DFT results

MgZnSe2 (P3m1)
functional: DFT-PBE
remark: without LO-TO splitting
highest-frequency Γ mode without LO–TO splitting: 281 cm⁻¹

AlCNi₃ (Pm3̄m), lattice parameters set to MgCNi₃ values
functional: MACE-MPA-0 (machine-learned potential)
remark: without LO-TO splitting
highest-frequency Γ mode without LO–TO splitting: 479 cm⁻¹

AlTaO₄ (aluminum orthotantalate) (Cmmm), (100) plane strained biaxially by +1%
functional: DFT-PBE
remark: without LO-TO splitting
highest-frequency Γ mode without LO–TO splitting: 811 cm⁻¹

Mn₃Se₂ (P4mm)
functional: PET-OMat-S (machine-learned potential)
remark: without LO-TO splitting
highest-frequency Γ mode without LO–TO splitting: 276 cm⁻¹